The point defect N_O (site 3 of 3) in Y₂ZrO₅ in C2/c, monoclinic (1 in 20) was studied in HSE06, where its substitution energy equals 5.46 eV.
The point defect As_Si in ZrCoSi in P4/nmm, tetragonal (1 in 8) was studied in PBEsol, where its substitution energy equals -0.19 eV.
Se substituting for Te (site 1 of 2) in Pb5S2Te3 in C2/m (1 in 9) was studied in r²SCAN+SOC (remark: doubtful: it includes the strain energy of another functional's geometry), where its substitution energy equals -0.30 eV.
Within r2SCAN, Cd substituting for Pt in fluorite-type PtSn2 in Fm-3m (1 in 8) (remark: doubtful) is found to have a substitution energy of 2.46 eV.